Calculated properties

With r²SCAN+rVV10 shifted to the HSE06 gap, we obtain for monoclinic Ag1 B1 F4 I1 (space group C2/m) a n_b(589 nm) of 1.61, a refractive index at 589 nm in a direction 22° from the a axis of 1.72 and a refractive index at 589 nm at 31° to the c axis of 3.18.
With r²SCAN shifted to the HSE06 gap + SOC, we obtain for monoclinic Al1 Fr1 Po2 (space group C2/c) a refractive index n at 589 nm for polarisation normal to (100) of 2.78, a n_b(589 nm) of 3.05 and a refractive index n_c at 589 nm of 3.17.